Ga$_8$Rh$_3$Er$_3$ in Immm, orthorhombic
functional: r²SCAN
shear modulus: 54.0 GPa
Young's modulus: 139 GPa
Poisson ratio: 0.29
density: 9.27 g/cm³
hydrostatic bulk modulus: 108 GPa
universal anisotropy index: 0.22

CaSr$_7$ in Fm$\bar{3}$m, cubic
functional: r²SCAN
shear modulus: 6.2 GPa
Young's modulus: 16.0 GPa
Poisson ratio: 0.28
density: 2.45 g/cm³
hydrostatic bulk modulus: 12.2 GPa
universal anisotropy index: 7.9

Sn$_2$RhBaGe in I4mm, tetragonal
functional: r²SCAN
shear modulus: 32.2 GPa
Young's modulus: 83.9 GPa
Poisson ratio: 0.30
density: 7.38 g/cm³
hydrostatic bulk modulus: 70.3 GPa
universal anisotropy index: 0.05

Ni$_7$MgP$_2$ in I4/mmm, tetragonal
functional: r²SCAN
shear modulus: 79.7 GPa
Young's modulus: 208 GPa
Poisson ratio: 0.31
density: 7.07 g/cm³
hydrostatic bulk modulus: 178 GPa
universal anisotropy index: 0.07

Ni$_3$Fe in C2/m, monoclinic
functional: r²SCAN
shear modulus: 89.7 GPa
Young's modulus: 235 GPa
Poisson ratio: 0.31
density: 8.86 g/cm³
hydrostatic bulk modulus: 204 GPa
universal anisotropy index: 1.3

IrLa$_2$O$_6$ in P2$_1$/c, monoclinic
functional: r²SCAN
shear modulus: 38.0 GPa
Young's modulus: 98.6 GPa
Poisson ratio: 0.30
density: 7.12 g/cm³
hydrostatic bulk modulus: 76.3 GPa
universal anisotropy index: 0.67

SrRh2GeSi in I4mm, #107
functional: r²SCAN
shear modulus: 65.7 GPa
Young's modulus: 159 GPa
Poisson ratio: 0.21
density: 7.07 g/cm³
hydrostatic bulk modulus: 81.0 GPa
universal anisotropy index: 0.98

PtCa$_2$Si$_3$ in Fmmm, orthorhombic
functional: r²SCAN
shear modulus: 50.7 GPa
Young's modulus: 126 GPa
Poisson ratio: 0.24
density: 4.79 g/cm³
hydrostatic bulk modulus: 73.6 GPa
universal anisotropy index: 0.82